First-principles data

Crystal	Space group	Theory	ΔE_g (DFT) on going to the chalcopyrite phase [eV]	Relative volume change on going to the chalcopyrite phase [%]
rhombohedral Mg2NBr	R-3m	the relaxation of a second structure type (r²SCAN)	-0.30	25.5
HgCdO2	R-3m	the relaxation of a second structure type (r²SCAN+rVV10)	-0.87	4.1